First-principles data

FKO₄SSn (space group No. 2); r²SCAN; energy spacing of the two uppermost valence bands: 0.97 eV
Nb3SeBr3Cl4 (space group P3m1); r²SCAN+rVV10; energy spacing of the two uppermost valence bands: 0.00 eV
AtCl₃Cs₄ (space group No. 65); r²SCAN+rVV10; energy spacing of the two uppermost valence bands: 0.17 eV
BaCu₂HfSe₄ (space group No. 23); r²SCAN+rVV10; energy spacing of the two uppermost valence bands: 1.18 eV